Calculated properties

Compound; Symmetry; Theory; Remark; Result
B1 LiBr; -; r²SCAN+rVV10; -; energy of the zinc blende (B3) polymorph relative to this phase 16 meV atom⁻¹
orthorhombic NbCo3P2; Pmmn, #59; DFT (PBEsol); the magnetic order is undecided; net magnetization 0.18 μB per atom